Task: estimate the MACE-MPA-0+D3(BJ) (machine-learned potential) result for SrBi2S4 [R-3m].
Answer: average volume per atom 26.3 A^3/atom